Simulation summary

With r2SCAN+rVV10, we obtain for a surface Co atom (bonded to H and 9 Co; level with the adsorbate-free surface's top heavy atom; one of 6 alike) beside reacted AsH3 (split into As (on Co) and 3 × H (on Co)) on bare Co(0001) surface (surface coverage 1.19 nm⁻²) (remark: other products may be lower) an interatomic distance between bonded Co and H atoms of 1.73 Å, a smallest bond length d(Co–Co) of 2.40 Å and a length of the longest cobalt–cobalt bond of 2.48 Å.
With r2SCAN+rVV10, we obtain for a surface Co atom (bonded to H and 7 Si; 0.5 Å below the adsorbate-free surface's top heavy atom) beside reacted SiH4 (split into SiH3 (on Co) and H (on Co and Si)) on bare CoSi2(111), ending in a Si-Co-Si trilayer (coverage 0.91 per nm²) (remark: other products may be lower) an interatomic distance between bonded Co and H atoms of 1.60 Å, a min. Co-Si bond distance of 2.25 Å and a d_max(Co–Si) of 2.37 Å.